Calculated properties

* rhombohedral Ca$_{2}$Hf$_{7}$O$_{16}$ (R-3, no. 148), V$_\text{Ca}$ defect, Δμ at the growth limit of lowest defect ΔH$_{f}$: r2SCAN with HSE06 band edges E$_{f}$(q = +4, E$_{F}$ = E$_{VBM}$) 2.62 eV, E$_{f}$(q = +2, E$_{F}$ = E$_{VBM}$) 2.33 eV, E$_{f}$(q = +1, E$_{F}$ = E$_{VBM}$) 2.88 eV, E$_{f}$(q = -1, E$_{F}$ = E$_{VBM}$) 4.92 eV, E$_{f}$(q = -2, E$_{F}$ = E$_{VBM}$) 6.20 eV